bare Ru(0001), intact adsorbed BuSH, coverage 0.99 per nm²; r2SCAN on r2SCAN+rVV10 geometries (remark: at best metastable, as a reacted form is lower); work function with the adsorbate: 3.94 eV